Computed values

2H-ScCuO2 [P63/mmc], +2.4% biaxial strain in the (10-10) plane by B3LYP -> theoretical Eg 4.0 eV; vs experiment: unstrained ScCuO2 (phase not stated): optical gap = 3.3 eV
NaBiSeTe [P3m1] by GW (G₀W₀@PBE) -> theoretical Eg 1.2 eV
CdS2SeZn2 [P3m1], +1.2% biaxial strain in the (0001) plane by HSE06@PBE -> theoretical Eg 1.7 eV
Ge2Si [I-4m2], -1% biaxial strain in the (110) plane by DFT (LDA) -> theoretical Eg 0.3 eV